First-principles data

LiNdCl4 (space group I41/a), (123) surface by r²SCAN+rVV10 → surface energy per unit area 0.39 J/m²
tetragonal Ru₄ZnAl₂Sn (1 1 2) surface (space group P4/mmm) by RPBE → H adsorption energy (RPBE) -0.58 eV, DFT-RPBE OH adsorption energy -0.30 eV, ΔE_H* − ΔE_OH* from RPBE -0.28 eV
orthorhombic ZrFeSi (space group Pnma) by r2SCAN → atomic volume 15.4 Å^3/atom
triclinic Ca₆PtI₁₀ (space group P1̄) by HSE06 → computed bandgap energy 3.07 eV
orthorhombic LiFeSnO₄ (space group Pnma) by r²SCAN+U → atomic volume 11.4 Å^3/atom
orthorhombic Cs₂Ta₂W₉S₂₂ (space group Amm2) by optB88-vdW → E_form -1.01 eV per atom
orthorhombic Cs₃NaCu₂Te₂S (space group Cmcm) by r²SCANh → magnetic moment 0.00 Bohr magnetons per atom
cubic Li₁₂O₄ICl₃ (1 0 0) surface (space group Im3̄m) by r2SCAN → surface energy per unit area 0.41 J/m²